rev-vdW-DF2 run on NbO2, sheet, -0.8% uniaxial strain along a shortest lattice vector (remark: doubtful: the cells may differ in a second way, such as a distortion that only some of them made, so their differences needn't come from the stated change) finished: work function = 7.65 eV
WC run on VSn3S8, 2D sheet (remark: doubtful) finished: work function = 6.35 eV
HSEsol run on TiSnSe4, 2D sheet (remark: doubtful: this k-mesh is coarse for a metal) finished: work function = 5.83 eV
r2SCAN meta-GGA run on CuNi2I6, sheet (remark: doubtful) finished: work function = 5.71 eV
DFT (PBEsol) run on NiO, 2D sheet, +1.5% biaxial strain in its plane finished: work function = 5.03 eV
DFT (PBEsol) run on CuSnO2, 2D sheet, +0.8% uniaxial strain in its plane, at right angles to a shortest lattice vector (remark: doubtful) finished: work function = 5.32 eV
r2SCAN meta-GGA run on Ge2PbC3, 2D sheet, +4.8% biaxial strain in its plane (remark: doubtful) finished: work function = 4.27 eV
HSE06 hybrid DFT run on TiVSe2Te2, sheet (remark: doubtful: this k-mesh is coarse for a metal) finished: work function = 4.98 eV